First-principles data

[DFT-r2SCAN] Ca2SnGe [P21/m]: colour CIELAB (L*) = 73, colour CIELAB (a*) = -4, colour CIELAB (b*) = 1, colour CIELAB (C*) = 4
[DFT-r2SCAN] La2Mg2Zn15 [R-3m, No. 166]: colour CIELAB (L*) = 87, colour CIELAB (a*) = -2, colour CIELAB (b*) = 1, colour CIELAB (C*) = 3
[r²SCAN+rVV10] RhAuBi6 [R-3, No. 148]: colour CIELAB (L*) = 86, colour CIELAB (a*) = 1, colour CIELAB (b*) = 2, colour CIELAB (C*) = 2
[DFT-r2SCAN] SrCaPdGa [Amm2]: colour CIELAB (L*) = 81, colour CIELAB (a*) = -6, colour CIELAB (b*) = 2, colour CIELAB (C*) = 7